Within HSE06, Bi_Si at the C49-TiSi2(131)/Si(111) interface (1.3×10¹⁴/cm²) (remark: an idealized interface; the same calculation in r2SCAN failed its lab check) is found to have an energy difference ΔE for Si-site substitution in bulk-like Si, measured from the main interface site of 1.24 eV, a dopant energy on the Si lattice site in the third Si atomic layer from the interface, relative to the primary interface site of 0.02 eV, a site energy w.r.t. the main interface site (substitutional, 1st Si atomic layer) of 0.00 eV and an E_bulk − E_interface for a substitutional dopant on the Si site of C49-TiSi2, with E_interface taken at the main interface site of 2.42 eV. Within r2SCAN, (11-20)-oriented Sc3Si5 contact on (001)-oriented silicon, with indium substituted for silicon at the interface (1.12×10¹⁴/cm²) (remark: an idealized interface; this method failed its lab check) is found to have an energy difference ΔE for Si-site substitution in bulk-like Si, measured from the main interface site of 0.98 eV, a ΔE (substituting for Si in Si atomic layer 7, with respect to the main interfacial site) of 0.83 eV, a dopant energy on the Si lattice site in the third Si atomic layer from the interface, relative to the primary interface site of 0.34 eV, an E_rel (substitutional, Si atomic layer 2, main interface site = 0) of 0.04 eV, a site energy w.r.t. the main interface site (substitutional, 1st Si atomic layer) of 0.00 eV and an energy of the interstitial configuration at the interface, measured from the primary interface site of -0.02 eV. Se in place of Ge or Si at the interface of Ti5Si3(0001) on Si0.5Ge0.5(111) (1.88×10¹⁴ per cm²) was studied in r2SCAN (remark: another sort of site lies lower; the contact is strongly strained; a lone dopant may differ; an idealized interface; this method failed its lab check), where its ΔE (substituting for Si in Ti5Si3 atomic layer 2, relative to the main interface site) equals 0.00 eV, its interstitial energy in the Ti5Si3 interior with respect to the main interface site equals -1.64 eV and its energy for Si-site substitution in the Ti5Si3 interior with respect to the main interfacial site equals 0.71 eV. substitutional Pb on Ge or Si sites at the Ge/Si(110) interface (1.59×10¹⁴/cm²) was studied in r2SCAN, where its E_rel (substitutional, Ge atomic layer 2, main interface site = 0) equals 0.00 eV and its energy difference ΔE for Ge-site substitution in bulk-like Ge, measured from the main interface site equals 0.01 eV. Within r2SCAN, H interstitial at the interface between TiN(111) and 4H-SiC(0001) (3.05×10¹⁴/cm²) (remark: the contact is strongly strained; an idealized interface; this method failed its lab check on Si and Ge) is found to have a site energy of the impurity at an interstitial position inside 4H-SiC, measured from the main interface site of 1.99 eV, an energy of the interstitial configuration at the interface, measured from the primary interface site of 0.00 eV and an interstitial energy in the TiN interior with respect to the main interface site of 1.12 eV. Within HSE06, interstitial O at the Si0.5Ge0.5/Si(001) interface (1.69×10¹⁴/cm²) (remark: the alloy is an ordered stand-in) is found to have an interstitial site energy in the bulk-like region of Si, referenced to the main interfacial site of 0.09 eV, an energy of the interstitial configuration at the interface, measured from the primary interface site of 0.00 eV and an interstitial energy in the Si0.5Ge0.5 interior with respect to the main interface site of -0.03 eV. the Si/Si0.75Ge0.25(001) heterostructure with Pb replacing an interfacial Ge or Si atom (1.66×10¹⁴/cm²) was studied in r2SCAN (remark: the alloy is an ordered stand-in), where its E_rel (substitutional, Si atomic layer 2, main interface site = 0) equals 0.00 eV and its energy difference ΔE for Si-site substitution in bulk-like Si, measured from the main interface site equals 0.03 eV. Sb_Si at the C49-TiSi2(021)/Si(110) interface (1.19×10¹⁴/cm²) was studied in r2SCAN (remark: the contact is strongly strained; an idealized interface; this method failed its lab check), where its energy difference ΔE for Si-site substitution in bulk-like Si, measured from the main interface site equals 1.43 eV, its relative energy when substituting for Si in the 5th Si atomic layer (main interface site = 0) equals 1.29 eV, its dopant energy on the Si lattice site in the third Si atomic layer from the interface, relative to the primary interface site equals 1.02 eV, its site energy w.r.t. the main interface site (substitutional, 1st Si atomic layer) equals 0.00 eV, its relative energy of a dopant substituting for Si in the 2nd atomic layer of C49-TiSi2 (main interface site = 0) equals 0.55 eV and its E_bulk − E_interface for a substitutional dopant on the Si site of C49-TiSi2, with E_interface taken at the main interface site equals 1.53 eV. interstitial O at the Si0.75Ge0.25/Si(110) interface (1.19×10¹⁴/cm²) was studied in HSE06 (remark: the alloy is an ordered stand-in), where its interstitial site energy in the bulk-like region of Si, referenced to the main interfacial site equals 0.11 eV, its energy of the interstitial configuration at the interface, measured from the primary interface site equals 0.00 eV and its interstitial energy in the Si0.75Ge0.25 interior with respect to the main interface site equals 0.01 eV. Se substituting for Ge or Si at the PtSi(110)/Si0.5Ge0.5(111) interface (1.25×10¹⁴/cm²) was studied in HSE06 (remark: an idealized interface; the same calculation in r2SCAN failed its lab check), where its energy for Ge-site substitution in the Si0.5Ge0.5 interior with respect to the main interfacial site equals 1.87 eV, its solute energy measured from the principal interface site (substitutional for Si, third Si0.5Ge0.5 atomic plane) equals 0.87 eV, its ΔE vs. main interface site (Si site, PtSi atomic layer 1) equals 0.00 eV and its energy for Si-site substitution in the PtSi interior with respect to the main interfacial site equals 2.60 eV. Fe substituting for Ga or In at the In0.5Ga0.5P/GaAs(001) interface (1.56×10¹⁴/cm²) was studied in r2SCAN, where its energy for In-site substitution in the In0.5Ga0.5P interior with respect to the main interfacial site equals 0.04 eV and its energy for Ga-site substitution in the In0.5Ga0.5P interior with respect to the main interfacial site equals -0.02 eV. Within r2SCAN, (0001)-oriented Ti5Si3 contact on (111)-oriented silicon, with tin substituted for silicon at the interface (1.95×10¹⁴/cm²) (remark: another sort of site lies lower; the contact is strongly strained; a lone dopant may differ; an idealized interface; this method failed its lab check) is found to have an energy for Ti-site substitution in the Ti5Si3 interior with respect to the main interfacial site of 0.78 eV.